With DFT (PBEsol), we obtain for a (010)-oriented surface of lambda-BLaO3 (7.6 Å film) an ionisation energy of 6.3 eV.